DFT results

1. TiSnS4, thin film exposing the (110) face, around 8 Å in thickness, indices relative to the ordered structure's axes: DFT (LDA) ionization energy 6.3 eV
2. brookite TiO2 [Pbca], (010) surface, 9.2 Å film: DFT (r2SCAN) ionization energy 8.3 eV; vs experiment: TiO2 (anatase, I41/amd): ionisation energy = 7.3 eV (valence band maximum relative to vacuum)
3. rhombohedral GaBSb2 (11-20) surface [R3m], 8.1 Å thick film: DFT-PBEsol ionization energy 4.6 eV
4. trigonal CdSnSb2 (11-20) surface [P3m1], 4.6 Å thick film: DFT-PBEsol ionization energy 5.0 eV
5. trigonal In2GaAlN4 (11-20) surface [P3m1], 8.4 Å thick film: DFT-PBE ionization energy 5.4 eV
6. alpha-Sn [Fd-3m], (001) surface, 11.4 Å film, hydrogen-capped: DFT-PBE ionization energy 4.8 eV
7. γ-InSe, nanosheet, 2-layer: PBE+D3(BJ) ionization energy 5.6 eV
8. monoclinic In2GaAl3P3As3 (010) surface [Cm], 6.1 Å thick film: DFT-PBEsol ionization energy 5.2 eV
9. monoclinic ordered Ge0.5Si0.5O2 (100) surface [C2], 4.2 Å thick film: RPBE ionization energy 8.0 eV
10. rhombohedral BAlAsSb (11-20) surface [R3m], 7.7 Å thick film: DFT-PBEsol ionization energy 5.0 eV
11. monoclinic Ga2S3 [Cc], (010) surface, 9.6 Å film: DFT-PBE ionization energy 6.0 eV
12. InGaSe2, sheet: DFT (LDA) (remark: doubtful) ionization energy 6.2 eV
13. trigonal Mg3P2 (11-20) surface [P-3m1], 12.4 Å thick film: LAK ionization energy 4.6 eV
14. monoclinic Al4GeO8 (001) surface [C2/m], 15.1 Å thick film: DFT (LDA) ionization energy 6.9 eV
15. monoclinic BiSbS3 [Cm], nanosheet, 2-layer: HSE06@PBE (remark: doubtful) ionization energy 6.2 eV
16. rhombohedral LuScPt2Bi2 (11-20) surface [R3m], 4.7 Å thick film: DFT (r2SCAN) ionization energy 3.7 eV